Simulation summary

1. amorphous HfO2 with 6.7 OH per nm², reaction O-H* + HfCp(NMe2)3 → O-Hf(C5H5)(NMe2)2* + HNMe2 (HfCp(NMe2)3 = (cyclopentadienyl)tris(dimethylamido)hafnium) at a full inhibitor layer of acetylacetone (enol) (bound by Hacac + OH* → C5H7O2* + H2O; 3.3 per nm²), less one molecule per cell,, 1.19 nm² cell: HSE06-D3(BJ)//r2SCAN+rVV10 (remark: not checked against measurements; a surface atom is drawn up, over an unknown barrier; one patch of a glass that a learned potential made) energy of the adsorbed products relative to the separated reactants 0.13 eV, energy of the separated products relative to the separated reactants -0.40 eV
2. InP [F-43m, cubic], Lomer dislocation, Burgers vector 1/2⟨110⟩, line along ⟨110⟩, glide plane (001), core structure: 5/7 ring, dipole array with cores 21 Å apart: HSE06 on r2SCAN geometries (remark: this method missed its lab check; the crystal between the cell's cores is strongly sheared) HOMO position above bulk Ev, both cores considered, bulk bandgap 1.36 eV 0.44 eV, lowest unoccupied state above the bulk valence band maximum, over both dislocation cores, for a bulk band gap of 1.36 eV 0.91 eV
3. free pair of neutral nitrogen and calcium atoms, lowest state found, E(AB) − E(A) − E(B): scalar-relativistic Hartree-Fock (remark: not checked against measurements; the basis may hold a barely bound electron too tightly) potential energy of interaction with the atoms 0.5 Å apart 388.0 eV
4. Co_6/F-TiN(111) (full F layer on the next N sites), most favorable stacked or standing-up configuration: r2SCAN+rVV10 (remark: an idealized termination) minimum Co-Co interatomic distance in the cluster 2.26 Å, min. distance to a surface fluorine atom 2.20 Å, total Bader charge of the cluster 0.58 e, net Hirshfeld spin moment of the cluster 14.3 μ_B, adhesion energy relative to the free cluster frozen in its supported geometry (positive = bound) 0.92 eV